Calculated properties

MACE-MPA-0 (machine-learned potential) run on C5Si4V in No. 160 finished: volume = 10.8 Å³/atom
PBEsol run on Co3AuSn2 in P-3m1, spins ferromagnetic finished: lattice constant a = 4.304 Å, lattice constant c = 5.344 Å, density = 11.84 g/cm³, mean distance to the nearest neighbour = 2.584 Å